Computed values

GGA-PBEsol gives YInGaSb3 (C2/m) a ⟨d$_{NN}$⟩ (Sb site, 6-fold coordination) of 3.059 Å.

GGA-PBEsol gives SbSn$_{2}$ (#3) a ⟨d$_{NN}$⟩ (Sb site, 6-fold coordination) of 3.096 Å.

GGA-PBEsol gives AuCu$_{3}$Sb$_{4}$ (#10) a ⟨d$_{NN}$⟩ (Sb site, 6-fold coordination) of 2.761 Å.

GGA-PBE gives TaNb$_{2}$Sb$_{3}$ (#8) a ⟨d$_{NN}$⟩ (Sb site, 6-fold coordination) of 2.814 Å.

GGA-PBE predicts that Ta$_{3}$SbO$_{10}$ (#6) has a ⟨d$_{NN}$⟩ (Sb site, 6-fold coordination) of 2.001 Å.

PBE+D3(BJ) predicts that ordered Sb$_{2}$S$_{1.5}$Se$_{1.5}$ (#10) has a ⟨d$_{NN}$⟩ (Sb site, 6-fold coordination) of 2.823 Å.